ZrCuSi2 (#129) by r²SCAN → occupation n_4d per Zr atom 3.3, occupied Zr 4d band center relative to the Fermi level -2.24 eV, occupation n_3d per Cu atom 9.7, occupied Cu 3d band center relative to the Fermi level -3.62 eV, occupation n_3p per Si atom 2.9, occupied Si 3p band center relative to the Fermi level -3.12 eV
Ba3Fe3TaSi2O14 (#150) by r2SCAN+U → occupation n_3p per Si atom 0.9, silicon 3p band centre (filled states only, valence band top at zero) -3.83 eV, occupation n_2p per O atom 5.2, oxygen 2p band centre (filled states only, valence band top at zero) -2.25 eV
Mg4RhIrSi2 (#187) by r²SCAN → occupation n_4d per Rh atom 8.7, occupied Rh 4d band center relative to the Fermi level -2.91 eV, occupation n_5d per Ir atom 8.4, occupied Ir 5d band center relative to the Fermi level -3.14 eV, occupation n_3p per Si atom 3.4, occupied Si 3p band center relative to the Fermi level -3.52 eV
C15H7NO3S (P-1) by r2SCAN+rVV10 → occupation n_2p per N atom 1.8, nitrogen 2p band centre (filled states only, valence band top at zero) -8.34 eV, occupation n_3p per S atom 3.7, sulfur 3p band centre (filled states only, valence band top at zero) -3.68 eV
Mn2CrSbO6 (P21/c) by r2SCAN+U → occupation n_5p per Sb atom 1.1, antimony 5p band centre (filled states only, valence band top at zero) -5.93 eV, occupation n_2p per O atom 5.1, oxygen 2p band centre (filled states only, valence band top at zero) -3.62 eV
CuMg2GaSe4 (I-42m) by r²SCAN → occupation n_3d per Cu atom 9.8, copper 3d band centre (filled states only, valence band top at zero) -1.05 eV, occupation n_4s per Ga atom 1.0, gallium 4s band centre (filled states only, valence band top at zero) -7.65 eV, occupation n_4p per Ga atom 1.7, occupation n_4p per Se atom 5.0
PdGa5 (#140) by r²SCAN → occupation n_4d per Pd atom 9.2, occupied Pd 4d band center relative to the Fermi level -4.42 eV, occupation n_4s per Ga atom 1.1, occupied Ga 4s band center relative to the Fermi level -6.11 eV, occupation n_4p per Ga atom 1.9, occupied Ga 4p band center relative to the Fermi level -4.18 eV
Ag2GaSe2S (#9) by r²SCAN → occupation n_4d per Ag atom 9.7, occupied Ag 4d band center relative to the Fermi level -3.52 eV, occupation n_4s per Ga atom 1.0, occupied Ga 4s band center relative to the Fermi level -7.55 eV, occupation n_4p per Ga atom 1.7, occupation n_4p per Se atom 4.6
MnNiPdPt (#47) by r²SCAN → occupation n_5d per Pt atom 9.1, occupied Pt 5d band center relative to the Fermi level -3.34 eV
RbCuSb2Se4·H2O (#62) by r²SCAN → occupation n_4p per Rb atom 6.0, rubidium 4p band centre (filled states only, valence band top at zero) -11.43 eV, occupation n_3d per Cu atom 9.8, copper 3d band centre (filled states only, valence band top at zero) -1.60 eV, occupation n_5s per Sb atom 1.9, antimony 5s band centre (filled states only, valence band top at zero) -8.73 eV
RbScAu2Sb2 (#164) by r2SCAN+rVV10 → occupation n_4p per Rb atom 6.0, occupied Rb 4p band center relative to the Fermi level -12.30 eV, occupation n_3d per Sc atom 1.8, occupied Sc 3d band center relative to the Fermi level -2.65 eV, occupation n_5d per Au atom 9.7, occupied Au 5d band center relative to the Fermi level -5.22 eV
NaCmPo2 (#166) by r2SCAN+rVV10 → Cm 6d electron count per atom (filled states) 1.9, center of gravity of occupied Cm 6d states relative to the valence band edge Ev -2.56 eV, Cm 5f electron count per atom (filled states) 7.1, center of gravity of occupied Cm 5f states relative to the valence band edge Ev -3.48 eV, occupation n_6p per Po atom 4.7, polonium 6p band centre (filled states only, valence band top at zero) -1.75 eV